Computed values

Compound	Space group	System	Method	Remark	Result
Ta2VO6	P42/mnm	Ge substituting for O (site 1 of 2), 1 in 24	GGA-PBEsol	not the ground state; doubtful: the cell isn't fully relaxed	substitution energy 8.54 eV
Ba-Ni-Sn compound BaNiSn2	R-3m	(11-20) facet, 8.7 Å film	HSE06	doubtful: it includes the strain energy of another functional's geometry	surface energy γ 0.69 J/m2
ordered Cd0.6Zn0.4Se0.2Te0.8	I-4m2	-	Stillinger-Weber (force field)	-	B_0 51 GPa
SrAuBi2	-	(100) film, about 7 Å thick (on the ordered crystal's own axes)	HSE06	doubtful	DOS within ~0.2 eV of E_F 0.554 states/eV per atom
InAl4N2P3	R3m	-	HSE12s+SOC	-	computed energy band gap 0.58 eV
V15W	Cmmm	-	PET-MAD-S 1.6 (machine-learned potential)	-	Voigt–Reuss–Hill shear modulus 29.99 GPa; VRH Young's modulus 83.63 GPa; Poisson's ratio (Hill) 0.394
magnesium bismuth nitride (Mg2BiN)	R-3m	-	WC	-	DOS within ~0.4 eV of E_F 0.144 states/eV per atom
Zr-Co-Pt compound Zr4CoPt	I422	(100) facet, 13.0 Å film	r²SCAN	-	work function 2.89 eV